Q: What does r²SCAN+D3(BJ) give for 2H-NbSe2 (space group P63/mmc) (remark: doubtful: a label or description may not fit the structure that was computed)?
A: The K_0 is 47 GPa.
Experiment gives NbSe2 (P63/mmc) a bulk modulus of 41 GPa.

Q: What does DFT-PBEsol give for Ba4Pd4Li3CuZn4 (space group R3m)?
A: The K_0 is 43 GPa.

Task: estimate the DFT-PBEsol result for Zr3Ni3Ge2Si (space group P-62m).
Answer: K_0 169 GPa

Q: What does DFT-PBEsol give for Mg4La4Al3CdIn4 (space group P-43m)?
A: The K_0 is 53 GPa.

Q: What does DFT-PBEsol give for Sr2MgS3 (space group P-3m1)?
A: The K_0 is 60 GPa.

Task: estimate the DFT-r2SCAN result for HfTa2SiC4 (space group P3m1).
Answer: K_0 191 GPa

Q: What does DFT-r2SCAN give for MnGa2S2Se2 (space group P1)?
A: The K_0 is 42 GPa.

Q: What does DFT-PBEsol give for Ag2In4BiSbS4 (space group C222)?
A: The K_0 is 52 GPa.